Calculated properties

Q: What does DFT-LDA give for the (001) surface of B1 AsIn (8.6 Å thick film)?
A: The DOS near E_F (about ±0.2 eV) is 0.640 states/eV per atom.

Q: What does PBE+D3(BJ) give for a sheet of ZrTiSe3Te (space group Pm) (3 layers) (remark: doubtful: differences from other cells or methods may come from unequal k-meshes, smearings or other settings)?
A: The DOS near E_F (about ±0.2 eV) is 0.263 states/eV per atom.

Q: What does r2SCAN meta-GGA give for Co2NiSi6 (space group I4/mmm, no. 139)?
A: The DOS near E_F (about ±0.2 eV) is 0.235 states/eV per atom.

Q: What does r2SCAN meta-GGA give for the (110) surface of RhO2 (space group P42/mnm) (6.3 Å film)?
A: The DOS near E_F (about ±0.2 eV) is 0.729 states/eV per atom.

Task: estimate the DFT (PBEsol) result for AlMoNb (space group P3m1, no. 156).
Answer: DOS near E_F (about ±0.2 eV) 0.548 states/eV per atom and ⟨v_F⟩ 4.081 10⁵ m/s

Task: estimate the DFT (PBE) result for ThCr2Si2-type As2BaRu2.
Answer: DOS near E_F (about ±0.2 eV) 0.372 states/eV per atom

Task: estimate the DFT-LDA result for BaPtSi3 (space group I4mm).
Answer: DOS near E_F (about ±0.2 eV) 0.345 states/eV per atom

Task: estimate the RPBE result for the (010) surface of TaW (space group Cmmm, no. 65) (4.6 Å thick film).
Answer: DOS near E_F (about ±0.2 eV) 1.277 states/eV per atom